DFT results

At the r²SCAN+rVV10 level, Al2WO6 in P42/mnm, tetragonal shows a bulk modulus B of 246 GPa.
According to r²SCAN+rVV10, the (001) surface of Cu2CdSiTe2Se2 in Fmm2 (remark: may be polar) has an E_surf of 0.96 J m-2.